compound & space group & system & functional & remark & result \\
\hline
Co₂CuSn₂ & P2/c, monoclinic & - & DFT-PBEsol & doubtful: it relaxed to a cell whose proportions differ from the given one's by over 8% & near-Fermi-level density of states (DOS, window half-width ≈ 0.4 eV) 0.698 states/eV per atom; DOS spin polarization near EF -12.75 %; maximum local spin moment 0.413 Bohr magnetons \\
Cr₂V₃ & I4/mmm, tetragonal & iron incorporated on the chromium sublattice, 1/10 substitution & DFT (r2SCAN) & - & a 2.901 Å; c-axis length 14.61 Å; mean dopant–neighbour distance over the 8 closest atoms 2.498 Å; relative change in volume per atom -0.672 % \\
Fe₄Mo & I4/mmm, tetragonal & (0 0 1)-oriented surface, 14.5-Å-thick slab & DFT-PBEsol & - & surface energy γ 3.01 J m-2 \\
Ga₂Mg & I4/mmm, tetragonal & - & DFT (LDA) & - & near-Fermi-level density of states (DOS, window half-width ≈ 0.4 eV) 0.396 states/eV per atom \\
CrSb3Se6S2 & C2/m & - & hybrid DFT (HSE06) & - & maximum local spin moment 2.972 Bohr magnetons \\
WMoS2Te2 & - & sheet & DFT-PBEsol & doubtful & IP 4.45 eV \\
TiSn3SAsSe6 & Pm & middle pair & HSE06+D3(BJ) & - & near-Fermi-level density of states (DOS, window half-width ≈ 0.4 eV) 0.181 states/eV per atom \\
In₄ScY₃ & - & film, in (110) orientation,, thickness ~10 Å, Ga replacing the outermost In atoms & hybrid DFT (HSE06) & - & calculated E_gap 0.00 eV \\
CoRu & R-3m, rhombohedral & - & DFT (r2SCAN) & - & a 2.629 Å; c-axis length 50.51 Å \\
BrH₂Lu & - & 2D form & DFT (r2SCAN) & - & a 3.648 Å; z_max − z_min of the atomic positions 6.927 Å \\
AuLa₂Ni₄Sb₃ & P-4m2, tetragonal & neutral antimony self-interstitial, 30-atom host supercell & r2SCAN+rVV10 & - & near-Fermi-level density of states (DOS, window half-width ≈ 0.4 eV) 0.503 states/eV per atom \\
Ti2SnPtS8 & P3m1 & neutral Pt-on-Ti antisite (site 1 of 2), 36-atom cell & r2SCAN0 & - & calculated max. energy gap near EF 1.882 eV; calculated ε(lowest unoccupied) − ε(highest occupied) 1.882 eV \\
MgSc6Cu5 & Cmmm & (010) surface, 6.9 Å film & MACE-MPA-0 (machine-learned potential) & - & surface energy γ 1.20 J m-2 \\
ErCo2Si2 & I4/mmm & Al substituting for Si, 25% Al & MS0 & doubtful: the cells may be in different spin or electronic states, so their differences needn't come from the stated change & near-Fermi-level density of states (DOS, window half-width ≈ 0.4 eV) 0.555 states/eV per atom; DOS spin polarization near EF -34.00 %; total magnetic moment per cell 5.952 Bohr magnetons; maximum local spin moment 2.885 Bohr magnetons \\
BaPt2In & P63/mmc & (10-10) surface, 12.0 Å film & rMS-RPBEl & - & near-Fermi-level density of states (DOS, window half-width ≈ 0.2 eV) 0.552 states/eV per atom \\
Ca₄Pd₅Zr & - & film, in (110) orientation,, parent-cubic {110} orientation, thickness of about 10 Å, with replacement of the outermost calcium by cadmium & HISS & - & vacuum work function 3.98 eV \\